compound & case & functional & remark & ²⁹Si Fermi contact term [MHz] & silicon-29 dipolar hyperfine coupling constant (A∥ − A$_{iso}$)/2 [MHz] \\
\hline
Si & In-Si pair (In$_{\mathrm{Si}}$–Si$_{\mathrm{i}}$), charge 0, spin 1/2, about Cs symmetry, nucleus: Si with 4 Si at 2.36 to 2.37 Å, 4.35 Å from the atom with the most spin, mean of 2 alike & PBEsol on HSE06 geometries & probably depends on the cell's size; the isotropic part lacks core polarization & -53.4 & -0.61 \\